[HSE06] an O vacancy with added 2 H near the interface of monoclinic HfO2(001) on amorphous SiO2, 6.2 Å into the amorphous SiO2 from interface 1 (remark: one site in one model; not checked against measurements): −ΔE for the capture of 2 free H atoms, with q = 0 before and after capture = 4.91 eV, binding energy (positive if bound) relative to 2 free H atoms (Fermi level at the CBM of monoclinic HfO2) = 4.91 eV
[PBE0-D3(BJ)//ωB97X-D3(BJ)] RhCl(CO) + H₂S → RhH(SH)Cl(CO) (gas phase, oxidative addition) (remark: the same calculation in ωB97M-V missed its lab check on activation energies): enthalpy barrier at 298 K with respect to the free reactants on the singlet potential energy surface = -80.1 kJ/mol